Simulation summary

Within rev-vdW-DF2, an ordered monolayer of the alcohol C18H38O (R-OH → RO* + H*, R = octadecyl, H* on a surface anion) on bare rutile GeO₂(110) (grafting density 4.2 molecules/nm², 3 per simulation cell) (remark: this kind of calculation missed its lab check; sensitive to the slab's thickness; protons moved, so the layer isn't quite the equation's product) is found to have a monolayer thickness (top atom of the uncoated surface to top atom of the molecules, excluding H) of 17.7 Å.
Within rev-vdW-DF2, an ordered monolayer of the thiol C6H5F9S (R-SH → RS* + H*, R = 1H,1H,2H,2H-perfluorohexyl, H* on a surface anion) on bare GaN(10-10) (3.04 molecules per nm², 1 per cell) (remark: this kind of calculation missed its lab check) is found to have a monolayer thickness (top atom of the uncoated surface to top atom of the molecules, excluding H) of 8.6 Å.
An ordered monolayer of the alcohol C4H10O (R-OH → RO* + H*, R = butyl, H* on a surface anion) on bare (10-10)-oriented AlN surface (grafting density 3.24 molecules/nm², 1 per simulation cell) was studied in rev-vdW-DF2 (remark: this kind of calculation missed its lab check), where its monolayer thickness (top atom of the uncoated surface to top atom of the molecules, excluding H) equals 3.6 Å.
Within rev-vdW-DF2, an ordered monolayer of the carboxylic acid C8H8O2 (R-COOH → RCOO* + H*, R = benzyl, H* on a surface anion) on bare rutile TiO₂(110) (grafting density 2.61 molecules/nm², 1 per simulation cell) (remark: this kind of calculation missed its lab check; sensitive to the slab's thickness) is found to have a monolayer thickness (top atom of the uncoated surface to top atom of the molecules, excluding H) of 4.5 Å.